First-principles data

## Al$_2$Ti$_5$V in R-3m, #166
HISS results
calculated band gap: 0.00 eV

## PbSeSnTe in P4/nmm, #129, ε$_{biax}$ = -1.5% in the (001) plane
r2SCAN+rVV10 results
calculated band gap: 0.00 eV

## As$_2$La$_2$MnS$_2$Zn in P-4m2, #115, ε$_{biax}$ = +0.5% in the (100) plane
PBEsol+DMFT results
calculated band gap: 0.00 eV

## BiO$_4$Sb in I4$_1$/amd, #141, in the BiVO$_4$ lattice
HSE06 hybrid DFT results
calculated band gap: 3.45 eV

## ScIn2SiS2 in C2/c, at 4 GPa
DFT-LDA results
calculated band gap: 0.00 eV

## As$_4$Ca$_3$Cu$_2$Mg$_2$ in P-3m1, #164
HSE06 hybrid DFT results
calculated band gap: 0.96 eV

## BiBrClO$_4$SbSr$_2$ in Pm, #6
HSE06 hybrid DFT results
calculated band gap: 4.53 eV

## BBaLaS$_4$ in C2/m, #12
HSE06 hybrid DFT results
calculated band gap: 2.99 eV

## Hg$_2$SSe$_2$Zn in P3m1, #156, at 6 GPa
DFT (PBEsol) results
calculated band gap: 0.00 eV

## PtTa$_2$Te$_6$ in C2/m, #12
HSE12s results
calculated band gap: 0.00 eV

## NiTa$_5$W$_4$ in P4/mmm, #123
LDA (VWN) results
calculated band gap: 0.00 eV

## AgRu in Pm-3m, #221
r2SCAN meta-GGA results
calculated band gap: 0.00 eV